- amorphous InGaZnO4 (cooled at 3 K/ps), O atom (bonded to 3 In; 3.92 Å from the defect) at an O vacancy holding one H (charge +1; as H on metal; the missing O was bonded to 1 In, 1 Ga and 2 Zn; nearest metals Ga at 1.9 Å, Zn at 2.1 Å, Zn at 2.5 Å, In at 2.6 Å and Ga at 3.5 Å): r²SCAN (remark: such values missed their lab check; a learned potential made the glass) quadrupole coupling C_Q of ¹⁷O 3.44 MHz, field-gradient asymmetry η 0.76